{"compound": "otherwise Br-terminated Si(001)-(2×1)", "system": "reaction SiH2Cl2(g) → SiHCl2* + H* (dissociative adsorption) at the two atoms of one dimer (bare Si and bare Si), 2.36 nm² cell", "method": "transition-state theory on HSE06-D3(BJ)//r2SCAN+rVV10 with a CCSD(T) cluster correction", "remark": "r2SCAN+rVV10 missed its lab check on barriers", "log10 of the rate constant of crossing the barrier in s⁻¹ (from the adsorbed state, 800 °C)": 9.8, "log10 of the rate constant of crossing the barrier in s⁻¹ (from the adsorbed state, 1000 °C)": 10.2}